| Compound | Space group | Functional | Remark | ΔH_mix relative to Ta2NbN3 (Amm2) and Ta2NbC3 (Amm2) [meV atom⁻¹] |
|---|---|---|---|---|
| Ta2NbC2N | Cm | r2SCAN+rVV10 | doubtful: it includes the strain energy of another functional's geometry | -18.27 |